{"formula": "alpha-quartz SiO2", "sg": "P3_221, no. 154", "case": "Al_Si–F_i, q = -1, point group C1", "xc": "HSE06 at r²SCAN's lattice", "interatomic distance d_Al–O from the defect Al, averaged over 3 adjacent O atoms [Å]": 1.709, "F-Si bond distance at the defect site [Å]": 1.749}
{"formula": "aqueous cleavage of the Si-O bond of Si(OH)3-OB(OH)3⁻ (a cluster model of borosilicate glass) by H3PO4 with H3O⁺", "case": "3 extra explicit water molecules, etchant 1 M with components pre-complexed, second non-lowest alternative, associative route", "xc": "ωB97M-V/SMD//B3LYP-D4", "remark": "this method missed its lab check", "maximum Gibbs energy rise from the reactants or any minimum to a later transition state at 25 °C [kJ mol⁻¹]": 57.4}
{"formula": "a Si dangling bond (backed by three O) with Al in place of the Si near the interface of SiO2 on Si0.75Ge0.25(110) strained to Si", "case": "4.3 Å into the amorphous SiO2 from interface 2", "xc": "r2SCAN", "remark": "one site in one model; not checked against measurements", "passivation reaction energy (negative if exothermic) exchanging atoms with fcc Al and Si (Fermi level at mid-gap of Si0.75Ge0.25) [eV]": -1.70}
{"formula": "monoclinic HfO2", "sg": "P21/c", "case": "Y on Hf's site next to interstitial Li, charge +1, spin 1/2, about C1 symmetry, nucleus: Y with 7 O at 2.16 to 2.35 Å, part of the defect, 2.28 Å from the atom with the most spin", "xc": "HSE06", "remark": "a lower, rearranged state exists", "Voronoi atomic spin population ρ [electrons]": -0.004, "l = 0 projected spin population in the atom's PAW sphere [electrons]": -0.001, "spin-up minus spin-down p occupation in the atom's PAW sphere [electrons]": -0.003, "integrated d spin density inside the atomic PAW sphere [electrons]": -0.007, "atomic f spin population ρ_f (PAW sphere) [electrons]": 0.001}
{"formula": "the transition state for diffusion of H into the Si-terminated ZrSi2(021) surface", "case": "axes c < a < b, 1.6 H atoms/nm², between its most stable site on the surface and that up to 2.58 Å deep", "xc": "rev-vdW-DF2", "largest shift in a host atom's position [Å]": 0.28, "host strain energy E_strain [eV]": 0.19}
{"formula": "gas-phase dissociative ionization e⁻ + MoCl4(NMe2) → MoCl4 + NMe2⁺ (rearranged) + 2 e⁻", "xc": "B2GP-PLYP-D3(BJ)//ωB97X-D3(BJ)", "remark": "not checked against measurements; spin-contaminated", "thermochemical threshold E_th(0 K) [eV]": 7.61}
{"formula": "the gas-phase protolysis TaCl2F3 + HCl → TaCl3F2 + HF", "xc": "r²SCAN-D4//ωB97X-D3(BJ)", "remark": "the same calculation in ωB97M-V missed its lab check on activation energies; the saddle lies below the separated products", "ΔH‡(298 K) relative to separated reactants on the singlet surface [kJ mol⁻¹]": 7.9}
{"formula": "isolated Pt adatom on a 1T-PtSe2 monolayer", "case": "unreacted with the surface", "xc": "rev-vdW-DF2", "remark": "the same calculation in r2SCAN+rVV10 missed its lab check; rests on an intact structure that is metastable against reacting with the surface; the program warned about an electronic state", "binding energy relative to the free atom (positive = bound) [eV]": 3.22}